Computed values

r2SCAN0 gives a neutral F interstitial in K2IrF6 (P-3m1) (27-atom cell) a calculated HOMO-LUMO energy gap ΔEHL of 3.434 eV, a total spin magnetic moment of the cell of 2 μ_B and a max. atomic spin moment ms of 0.638 μ_B.

PBEsol gives Ir3Co (Imm2) a mean density of states in a window of roughly ±0.2 eV centred on EF of 1.130 states/eV per atom, a mean carrier speed at the Fermi energy of 3.517 10⁵ m/s, a spin polarization near EF of 5.75 % and a max. atomic spin moment ms of 1.772 μ_B.

HSE06 gives the (110) surface of NbV2Mo (P4/mmm) (6.5 Å film) a mean density of states in a window of roughly ±0.2 eV centred on EF of 1.003 states/eV per atom.

r2SCAN predicts that Zr4RuAlC2 (P-6m2) has a lattice parameter a of 3.282 Å, a unit-cell parameter c of 14.13 Å, a crystal density of 6.514 g/cc, a ⟨dNN⟩ of 2.451 Å and a smallest interatomic separation of 2.273 Å.

HSEsol gives neutral V_Nb (site 1 of 4) in Nb7Mo (P4/mmm) (32 atoms per supercell) a mean density of states in a window of roughly ±0.4 eV centred on EF of 1.000 states/eV per atom.

r2SCAN predicts that neutral V_N (site 1 of 4) in Y6ScAlN8 (R-3m) (48 atoms per supercell) has a mean radial shift ⟨Δr⟩ of the defect's first neighbours (negative if inward) of 0.115 Å and a greatest distance moved by any host atom of 0.151 Å.

PET-OMAD-S (machine-learned potential) predicts that I substituting for Se (site 2 of 3) in Pb7S4Se3 (P1) (1 in 6) has a substitutional energy of 0.75 eV.

r2SCAN+rVV10+SOC gives neutral V_Ag (next to 4 Ag and 6 Al) in YAg5Al7 (C2) (26 atoms per supercell) a mean density of states in a window of roughly ±0.4 eV centred on EF of 0.256 states/eV per atom.

HSE06 gives CoPt2Si3 (P21/m) a mean density of states in a window of roughly ±0.4 eV centred on EF of 0.174 states/eV per atom.

AM05 gives Cd2AlGaAs2S2 (Pm) (remark: doubtful: it includes the strain energy of another functional's geometry) an enthalpy of mixing ΔH_mix from the R3m end members CdGaAsS and CdAlAsS of 0.999 meV per atom.

PBEsol predicts that a (0001) film of VCo3 (about 14 Å thick) (remark: doubtful) has a work function φ of 5.15 eV.

r2SCAN gives P_Te in Ag2SnSe2Te (Cm) (substituted fraction x = 1/6) a lattice parameter a of 7.533 Å, a unit-cell parameter b of 12.84 Å, a unit-cell parameter c of 7.208 Å, an average distance from the dopant site to its 4 nearest neighbors of 2.483 Å and a relative change in volume per atom of -2.427 %.

r2SCAN predicts that neutral V_Rb in Rb2OsO2F4 (C2/m) (36 atoms per supercell) has a mean radial shift ⟨Δr⟩ of the defect's first neighbours (negative if inward) of 0.049 Å and a greatest distance moved by any host atom of 0.202 Å.

HSE06 gives Zr6RuSi2 (P-62m) an enthalpy of formation of -0.63 eV per atom.

PBEsol+DMFT predicts that an ultrathin sheet of CoTeMoO6 (P21212) (1-layer) (remark: not the ground state) has a largest screened d-shell local moment in the paramagnetic phase of 2.876 μ_B and a largest instantaneous d-shell magnetic moment of 2.899 μ_B.

SCAN+rVV10 gives In_Ge in Fe3Sn2Ge (P6/mmm) (substituted fraction x = 1/6) (remark: not the ground state; doubtful: it includes the strain energy of another functional's geometry) a substitutional energy of 0.04 eV.